{"compound": "V2N", "space_group": "P-31m", "system": "interstitial carbon diffusion, on the way C takes a site of N and pushes that atom out, at the highest saddle for diffusion along [001], C next to 6 V, host N displaced off the lattice sites", "method": "DFT (r2SCAN)", "vibrational energy ħω of C in the fixed host (lowest of three modes) [meV]": 80, "vibrational energy ħω of C in the fixed host (middle of three modes) [meV]": 84, "vibrational energy ħω of C in the fixed host (highest of three modes) [meV]": 88}